Simulation summary

[PBEsol] double perovskite Ba2YNbO6, under uniaxial strain of +1% in the [111] direction (remark: doubtful): electron band mass = 0.66 m_0
[HSE06] CrPt4NiP in P4/mmm: net magnetization = 0.69 Bohr magnetons per atom